According to HSE06@PBE, ordered In0.5Ga0.5AlO3 in Cm has a calculated direct band gap of 4.708 eV. At the HSE06@PBE level, ordered Sn0.5Ge0.5Se0.875Te0.125 in Pm (+3% uniaxial strain along [100]) shows a calculated direct band gap of 1.236 eV. At the HSE06@PBE level, Ge2SiN4 in Pm (+2% biaxial strain in the (001) plane) shows a calculated direct band gap of 4.159 eV. According to DFT-PBEsol, a 2D slab of InS (+1.5% uniaxial strain in its plane, at right angles to a shortest lattice vector, other dimensions held) has a calculated direct band gap of 1.559 eV. At the r2SCAN+rVV10 level, B6N5P in P-6m2 shows a calculated direct band gap of 0.465 eV. At the DFT-PBEsol level, HfSiC2 in R3m (+1.5% biaxial strain in the (0001) plane) shows a calculated direct band gap of 1.003 eV. According to HSE06@PBE, CaCl2-type PtO2 (+1.2% biaxial strain in the (001) plane) has a calculated direct band gap of 1.818 eV. According to WC, GaAlN2 in R3m (+0.75% uniaxial strain along [11-20]) has a calculated direct band gap of 2.600 eV. Experimentally, unstrained SnSe2 (CdI2 type (C6), P-3m1) has a smallest direct gap of 1.62 eV (direct transition, optical absorption). According to HSE06@PBE, CdI2-type SnSe2 (+3.6% shear strain between [1-100] and [0001]) has a calculated direct band gap of 1.806 eV. Experimentally, La2O3 (C-form, Ia-3) has an optical gap of 5.6 eV (film, onset of strong absorption, UV absorption edge). At the DFT-PBE level, La2O3 in P6/mmm shows a calculated direct band gap of 1.898 eV. At the B3LYP level, SiGe in P21/m (+2.4% biaxial strain in the (001) plane) shows a calculated direct band gap of 1.754 eV. At the HSE06@PBE level, LiAgClBr in P3m1 (+2% biaxial strain in the (10-10) plane) shows a calculated direct band gap of 3.336 eV.